DFT results

Calculations on hexagonal SrPtAs (P6$_3$/mmc) with PBEsol with spin–orbit coupling yield an energy below which phonons contribute half of the electrical resistivity at 77 K of 8.6 meV.